{"formula": "dialuminum trisulfide", "sg": "R-3m", "xc": "r2SCAN+D4", "exfoliation energy (E_exf) [meV/Å²]": 14.8, "exfoliation energy E_exf (dispersion term omitted) [meV/Å²]": 2.46}
{"formula": "TiV3F4", "sg": "Pm-3m", "case": "no spin", "xc": "r2SCAN meta-GGA", "formation enthalpy [eV atom⁻¹]": -0.67}
{"formula": "As2SeS2", "sg": "P21/c", "case": "interstitial Se", "xc": "the study of a defect in HSE06 (with r2SCAN+rVV10's lattice and size correction)", "E_C − E_D (HSE06) [eV]": 1.65, "deepest defect energy level above the VBM or below the CBM, whichever is closer (DFT-HSE06) [eV]": 0.18}
{"formula": "CaAu6", "sg": "C2/c", "xc": "r2SCAN meta-GGA", "density ρ [g cm⁻³]": 14.90, "decomposition energy (negative if stable) [meV/atom]": -10, "cohesive energy (E_coh) [eV atom⁻¹]": 3.62, "total DOS at the Fermi energy [per eV per atom]": 0.30}
{"formula": "In2ZrSe3", "sg": "P21/m", "xc": "r2SCAN+rVV10", "net spin moment [μ_B/atom]": 0.00}
{"formula": "Zr2Sn", "sg": "I4/mmm", "xc": "r2SCAN meta-GGA", "remark": "the magnetic order is undecided", "net spin moment [μ_B/atom]": 0.00}
{"formula": "TmPt3Ga2", "sg": "P63/mmc", "case": "neutral missing Ga atom (v_Ga), Ga-rich", "xc": "r2SCAN meta-GGA", "ΔE_f [eV]": 1.83}
{"formula": "Sc17Ir6MoO36", "sg": "P1", "xc": "r2SCAN meta-GGA", "average volume per atom [A^3/atom]": 11.7}
{"formula": "FeCoB(100) slab", "sg": "Fmmm", "xc": "r2SCAN meta-GGA", "surface energy per unit area [J/m²]": 2.73}
{"formula": "Pd6Ag5Sb", "sg": "Immm", "case": "(123) surface", "xc": "r2SCAN meta-GGA", "work function [eV]": 4.69}
{"formula": "BaIrGa3", "sg": "Imma", "xc": "r2SCAN meta-GGA", "net spin moment [μ_B/atom]": 0.00}
{"formula": "Ca3MgSe4", "sg": "P4/mmm", "xc": "HSE06 hybrid DFT", "calculated E_g (direct) [eV]": 2.95, "calculated band-gap energy (incl. SOC) [eV]": 2.80}